First-principles data

Si dangling bond (backed by three O) with added Br near the interface of SiO2 on Si0.75Ge0.25(001) strained to Si, a-SiO2 side of interface 2, d = 3.6 Å
functional: HSE06
remark: one site in one model; the site was built around H, so may be tight; a lower structure may be missing; not checked against measurements
ΔE_rxn for passivation at EF = (EC + EV)/2 of Si0.75Ge0.25 (molecular Br2 reservoir, negative = exothermic): -3.06 eV
reaction energy for defect + HBr → passivated defect + 1/2 H2 (negative if exothermic), Fermi level at midgap of Si0.75Ge0.25: -2.51 eV

Si dangling bond (backed by three C) with added Br near the interface of nitrided SiO2 on the polar faces of 4H-SiC, nitrided SiO2/4H-SiC interface 1 (Si face, (0001)), 0.7 Å into the 4H-SiC
functional: r2SCAN
remark: one site in one model; the site was built around H, so may be tight; a lower structure may be missing; its depth differs with its charge; not checked against measurements
reaction energy ΔE for passivation with Br2 molecules as the atom reservoir (ΔE < 0 if exothermic, EF at midgap in 4H-SiC): -2.27 eV
passivation ΔE (exothermic negative) for reaction with HBr giving off 1/2 H2, Fermi level at gap center of 4H-SiC: -1.73 eV